Compound & Symmetry & System & Theory & Bonds cut per unit area of the cleavage plane [per nm²] & P-wave modulus perpendicular to the plane [GPa] \\
\hline
SiO2 & P42/mnm & mode I cleavage on (100), rutile form, two oxygen-terminated surfaces, layer spacing at the cut 0.47 Å before cleavage & r2SCAN meta-GGA & 17.9 & 448 \\
Ni2Al3 & P-3m1 & mode I cleavage on (11-20), D5₁₃, cleaved between planes 2.00 Å apart, Ni and Al outermost on both faces & r2SCAN meta-GGA & 47.5 & 273 \\
BAs & F-43m & mode I cleavage on (110), both surfaces B–As terminated, initial interplanar distance 1.69 Å at the cleavage plane & r2SCAN meta-GGA & 12.3 & 333 \\